Computed values

Tetrakis(dimethylamido)hafnium adsorbed on a full inhibitor layer of hexafluoroacetylacetone (enol) (bound by Hhfac → C5HO2F6* + ½ H2; 2.0 per nm²), less one molecule per cell, on bare W(110) (1.48 nm² cell, gas at 10 Pa) was studied in transition-state theory on rev-vdW-DF2//r2SCAN+rVV10 (remark: not checked against measurements; with estimated vibrations), where its log₁₀ of the equilibrium fractional surface coverage of the undissociated molecule at 250 °C, reactions excluded equals -7.5.
Within transition-state theory on optB88-vdW//r2SCAN+rVV10, HfCl4 adsorbed on a full inhibitor layer of trimethoxy(propyl)silane (bound by Si(nPr)(OMe)3 → SiC5H13O2* + CH3O*; 1.7 per nm²) on bare TiN(100) slab (lateral cell area 1.78 nm², under 10 Pa of gas) (remark: not checked against measurements; its electronic state is in doubt; with estimated vibrations) is found to have a log₁₀ of the equilibrium fractional surface coverage of the undissociated molecule at 250 °C, reactions excluded of -7.2.
Hf(NO3)4 adsorbed on a full inhibitor layer of acetylacetone (enol) (bound by Hacac + NH2* → C5H7O2* + NH3; 3.4 per nm²), less one molecule per cell, on amorphous Si3N4 with 4.3 NH2 and 4.3 NH per nm² (1.16 nm² cell, gas at 10 Pa) was studied in transition-state theory on HSE06-D3(BJ)//r2SCAN+rVV10 (remark: not checked against measurements; one patch of a glass that a learned potential made; the slab has a lower form; with estimated vibrations), where its log₁₀ of the equilibrium fractional surface coverage of the undissociated molecule at 250 °C, reactions excluded equals -3.2.
Within transition-state theory on HSE06-D3(BJ)//r2SCAN+rVV10, SiH2Cl2 adsorbed on Si0.5Ge0.5(100)-(2×1), with one Cl on each dimer atom (1.22 nm² cell, gas at 10 Pa) (remark: not checked against measurements; one random arrangement of the alloy) is found to have a log₁₀ of the equilibrium fractional surface coverage of the undissociated molecule at 250 °C, reactions excluded of -9.3.